Simulation summary

Ta₅Al₃ [Fmmm]
functional: r2SCAN+rVV10+SOC
mean density of states in a window of roughly ±0.4 eV centred on E_F: 0.480 states/eV per atom

3R-ScAgO₂, (11-20) facet, t_film = 9.6 Å
functional: HSE06
theoretical E_g^dir: 3.679 eV

BiBr₃ [R-3]
functional: rVV10
stiffness matrix element C44: 6.65 GPa
ν (Hill average): 0.296

CsK₂Br₃ [Immm], (010) facet, t_film = 3.4 Å
functional: r2SCAN
ionization potential: 5.99 eV

FrIBrCl [R3m]
functional: PBE0
theoretical largest E_g near the Fermi energy: 3.854 eV
theoretical gap between the highest occupied and lowest unoccupied levels: 3.854 eV

ScGaO₃ [C2/c]
functional: MACE-MPA-0 (machine-learned potential)
formation enthalpy: -2.87 eV atom⁻¹

Bi2Te2Se [P21/m], (010) surface, 8.7 Å film
functional: HSE06
remark: doubtful: the cells may differ in a second way, such as a distortion that only some of them made, so their differences needn't come from the stated change
ionization potential: 5.76 eV

Sc₂TiVO₆ [R3]
functional: r2SCAN+D3(BJ)-ATM
remark: not the ground state
theoretical largest E_g near the Fermi energy: 0.643 eV
theoretical gap between the highest occupied and lowest unoccupied levels: 0.643 eV